Computed values

Within HSE06, a missing O atom with added F near the Al2O3-on-Ga-terminated-GaAs(001) interface (0.1 Å into the amorphous Al2O3 from interface 1, the upper cation-terminated (001) face of GaAs against Al2O3) (remark: one site in one model; this method missed its lab check) is found to have a transition level above valence band of GaAs (+1/-1) of 1.16 eV.